Formula  Symmetry  System  Functional  Remark  Result
stibnite Sb2S3  Pnma  W on Sb's site, on the 4c site with 5 S neighbours at a mean 2.70 Å  DFT-HSE06  spin-orbit coupling matters here, and is left out; less sure for a partly filled d or f shell; the carriers may be the host's own  (0/-2) defect level above the top of the valence band 1.51 eV; (0/-2) defect level below the bottom of the conduction band 0.32 eV
bixbyite In2O3  Ia-3, no. 206  Mo_{In} defect, In(C2) site, q = +3  PBEsol (partly with r2SCAN force constants) + T-matrix  not checked against measurements; the defect's scattering is probably a little low; a charged defect's resonance can depend on the cell's size  lowest phonon scattering resonance frequency (sharp or broad) from phase-shift analysis 3.8 THz
amorphous ZrO2 on an amorphous SiO2 substrate  -  O atom (bonded to 1 H at 0.96 Å, 1 Si at 1.67 Å and 1 Zr at 2.28 Å; bonded to the added H; 1.6 Å into the amorphous SiO2 from the interface) at interstitial H (charge +1; 2.0 Å into the amorphous SiO2 from the interface) in a stack  PBEsol ΔSCF on HSE06 geometries  atoms' shifts narrowly missed their lab check; one small model of the interface; includes this model's interface dipole; not converged with the cell's size  O 1s binding energy shift relative to the average inside the defect-free amorphous ZrO2 3.42 eV; O 1s binding energy shift due to initial-state effects, relative to the line averaged over the interior of the amorphous ZrO2 before the defect is introduced 1.67 eV
amorphous indium zinc oxide with an atomic In:Zn ratio of 1:5  -  O atom (bonded to 4 Zn; 3.00 Å from the defect) at an O vacancy holding two H (charge +2; as one H on metal and a hydroxyl; the missing O was bonded to 4 Zn; nearest metals Zn at 1.9 Å, Zn at 2.0 Å, Zn at 2.2 Å, Zn at 2.4 Å and Zn at 2.7 Å)  DFT-r2SCAN  not checked against measurements; a learned potential made the glass; without the cell's charged background, about 0.2 eV higher per unit of positive charge; with the core hole its sign may differ  initial-state O 1s binding energy relative to the average for oxygen in the defect-free film 0.22 eV; initial-state chemical shift of the O 1s XPS binding energy from the same atom's defect-free value 0.23 eV